Simulation summary

1. tetragonal WV2HfO10 (space group P4), neutral native O interstitial (O_{i}), 28-atom host supercell: r2SCAN meta-GGA largest shift of a host atom 0.712 Å
2. hexagonal Ga6Ni4Ba (space group P-6m2), neutral H in an interstitial position (H_{i}), 33-atom host supercell: r2SCAN meta-GGA largest shift of a host atom 0.323 Å